Computed values

HfAu4 (space group I4/mmm, no. 139) by HSE06 => theoretical energy gap 0.00 eV